{"formula": "Mg3CdTe4", "sg": "P-43m", "case": "at 2 GPa", "xc": "PBEsol", "volume [Å³ per atom]": 32.0}
{"formula": "Cu₂HgSiSTe₂Se", "sg": "Cm", "xc": "r2SCAN", "volume [Å³ per atom]": 24.5}